Calculated properties

PdCd (space group P4/mmm)
functional: r²SCAN+rVV10
density of states N(E) averaged over approximately EF ± 0.2 eV: 0.245 states/eV per atom
mean Fermi velocity ⟨vF⟩: 11.25 10⁵ m/s

Ni3Fe (space group P4/nmm), (100) surface, 4.9 Å film
functional: DFT-r2SCAN
density of states N(E) averaged over approximately EF ± 0.2 eV: 0.840 states/eV per atom
spin polarisation near the Fermi level: -61.21 %
maximum spin magnetic moment on a single atom: 3.084 μ_B

IrCo2Ga(110) surface (space group F-43m), 6.2 Å film
functional: HSE12s
density of states N(E) averaged over approximately EF ± 0.2 eV: 0.256 states/eV per atom
spin polarisation near the Fermi level: 11.31 %
maximum spin magnetic moment on a single atom: 2.572 μ_B

Ni5GaSe2 (space group I4/mmm), 2D sheet, 1 layer
functional: DFT-HSE06
density of states N(E) averaged over approximately EF ± 0.2 eV: 0.283 states/eV per atom

V4Rh5, (100) slab, about 8 Å thick ({110} on the underlying cubic axes), with Co for the outermost Rh
functional: DFT-PBEsol
density of states N(E) averaged over approximately EF ± 0.2 eV: 1.225 states/eV per atom
spin polarisation near the Fermi level: -2.23 %
maximum spin magnetic moment on a single atom: 0.465 μ_B

V2W(10-10) surface (space group P-3m1), 3.7 Å film
functional: DFT-r2SCAN
density of states N(E) averaged over approximately EF ± 0.2 eV: 1.188 states/eV per atom

CuMoO4-III(001) surface, 5.8 Å film
functional: DFT-PBEsol
remark: not the ground state
density of states N(E) averaged over approximately EF ± 0.2 eV: 0.256 states/eV per atom
spin polarisation near the Fermi level: -27.52 %

TiNb4Ge3(100) surface (space group I4/mcm), 10.1 Å film
functional: DFT-HSE06
density of states N(E) averaged over approximately EF ± 0.2 eV: 0.647 states/eV per atom

ScCoTiSi2 (space group C2/m)
functional: GAM
density of states N(E) averaged over approximately EF ± 0.2 eV: 0.639 states/eV per atom

Hf2Cu2Ga (space group P4/mbm)
functional: DFT-PBEsol
density of states N(E) averaged over approximately EF ± 0.2 eV: 0.552 states/eV per atom
Hill shear modulus: 60.20 GPa
Hill-averaged Young's modulus: 158.5 GPa
elastic stiffness coefficient c11: 223.6 GPa
elastic stiffness coefficient c12: 77.72 GPa
elastic stiffness coefficient c13: 128.4 GPa

Yb3Co (space group Pnma), (100) surface, 14.3 Å film
functional: DFT-PBEsol
density of states N(E) averaged over approximately EF ± 0.2 eV: 7.423 states/eV per atom

TiPd2 (space group I4/mmm), (001) surface, 8.6 Å film
functional: DFT-PBEsol
density of states N(E) averaged over approximately EF ± 0.2 eV: 1.007 states/eV per atom

Au2AgIn (space group I-4m2)
functional: DFT (LDA)
density of states N(E) averaged over approximately EF ± 0.2 eV: 0.294 states/eV per atom
mean Fermi velocity ⟨vF⟩: 10.79 10⁵ m/s

NiTe (space group R3m), sheet, 2 layers
functional: rVV10
density of states N(E) averaged over approximately EF ± 0.2 eV: 0.845 states/eV per atom

La3W2N6(101) surface (space group I4/mmm), 11.7 Å film
functional: rev-vdW-DF2
density of states N(E) averaged over approximately EF ± 0.2 eV: 0.242 states/eV per atom

NbPd3Zn2(110) surface (space group P4/mmm), 4.0 Å film
functional: r²SCAN+rVV10
density of states N(E) averaged over approximately EF ± 0.2 eV: 0.751 states/eV per atom